crystal; case; theory; remark; transition level above valence band of Si0.25Ge0.75 (0/-1) [eV]; transition level below conduction band of Si0.25Ge0.75 (0/-1) [eV]; transition level above valence band of amorphous SiO2 (0/-1) [eV]; transition level below conduction band of amorphous SiO2 (0/-1) [eV]; transition level above valence band of Si0.25Ge0.75 (-1/-2) [eV]; transition level below conduction band of Si0.25Ge0.75 (-1/-2) [eV]
Ge-site vacancy close to the SiO2/Si0.25Ge0.75(001) interface with relaxed Si0.25Ge0.75; 2.1 Å into Si0.25Ge0.75 from interface 2, local environment 2 Ge + 2 Si; HSE06 hybrid DFT; "one site in one model; the carrier is trapped on other atoms nearby; not converged with the cell's size; this method missed its lab check"; 0.15; 0.68; 4.53; 2.95; 0.54; 0.29